Pd3Co on an a-SiO2 substrate
functional: r2SCAN with HSE06 band edges
remark: a learned potential made the glass; doubtful
p-type Schottky barrier: 4.599 eV

rhombohedral RbLuSe2(10-14) on rhombohedral MgPdF6(11-20)
functional: r2SCAN+rVV10
work of separation: 2.00 J/m^2
shortest interatomic distance across the interface: 2.01 Å
interface dipole potential: -3.16 eV

ZrNI/MoSe2 heterobilayer
functional: HSE06 with r2SCAN's spin-orbit shift
calculated Eg(MoSe2): 1.795 eV
calculated Eg(ZrNI): 1.168 eV

InP(001) contacted by ZrSi
functional: r2SCAN with HSE06 band edges
remark: this method failed a lab check: a barrier's change between two contacts on one III–V crystal; this method failed a lab check: a barrier's change between two nitrides or other such compounds on Si or Ge
n-type Schottky barrier: 0.35 eV
p-type Schottky barrier: 0.99 eV

Fm-3m NdS(100) on F-43m CdSe(100)
functional: r2SCAN+rVV10
remark: this method failed a lab check: work of separation
work of separation: 0.83 J/m^2

Fd-3m YNi2(111) on I4/mmm SrGa4(112)
functional: r2SCAN+rVV10
work of separation: 2.46 J/m^2
shortest interatomic distance across the interface: 2.35 Å
ΔΦ (YNi2 relative to SrGa4): -0.18 eV

hexagonal LiO(10-10) on orthorhombic Rb2S3(110)
functional: r2SCAN+rVV10
work of separation: 0.44 J/m^2
shortest interatomic distance across the interface: 2.65 Å
interface dipole potential: -0.10 eV

GaN/Ga0.125Al0.875N heterostructure on GaN(0001)
functional: HSE06+SOC
remark: this method failed a lab check: barrier for holes
valence band offset ΔEv (positive if lower in Ga0.125Al0.875N): 0.466 eV

crystalline NbTiN2 on an a-ZrO2 substrate
functional: DFT-r2SCAN
remark: a learned potential made the glass
vacuum WF of the gate electrode with the dielectric removed: 2.783 eV
unrelaxed work of adhesion: 1.969 J/m^2

I4mm Pb2ZrTiO6(110) [perovskite (100)] on Fm-3m CaS(100)
functional: r2SCAN+rVV10
work of separation: 1.68 J/m^2
shortest interatomic distance across the interface: 2.46 Å
interface dipole potential: -0.70 eV

I-42d CuAlSe2(110) on P-4m2 Ga2AsP(100) [zincblende (110)]
functional: r2SCAN+rVV10 with HSE06 band edges
remark: not checked against measurements
valence band offset ΔEv (positive if lower in Ga2AsP): -0.51 eV
conduction band offset ΔEc (positive if lower in Ga2AsP): 0.04 eV

OsB2 on 3C-SiC(110)
functional: r2SCAN with HSE06 band edges
remark: this method failed its lab check
n-type Schottky barrier: 0.81 eV
p-type Schottky barrier: 1.41 eV

Zr2Co on 3C-SiC(001)
functional: r2SCAN with HSE06 band edges
remark: this method failed its lab check
n-type Schottky barrier: 0.47 eV
p-type Schottky barrier: 1.76 eV

tetragonal W2B(001) on orthorhombic Rb2Se3(010)
functional: r2SCAN+rVV10
remark: this method failed a lab check: work of separation
work of separation: 1.60 J/m^2

cubic NiMnSb(111) on hexagonal LaSeF(0001)
functional: r2SCAN+rVV10
shortest interatomic distance across the interface: 2.38 Å
interface dipole potential: -1.04 eV

substitutional C on the Si site at the Y3Si5(0001)/Si(111) interface, at a coverage of 1.3 × 10¹⁴ atoms cm⁻²
functional: DFT-HSE06
remark: another sort of site lies lower; an idealized interface; the same calculation in r2SCAN failed its lab check
segregation energy from bulk Si: -0.06 eV
segregation energy E_seg from the Y3Si5 interior: -0.79 eV
energy to move the dopant from the silicon interior to the Y3Si5 interior: 0.72 eV
change in the conduction-band Schottky barrier with dopant segregation (doped − undoped): 0.03 eV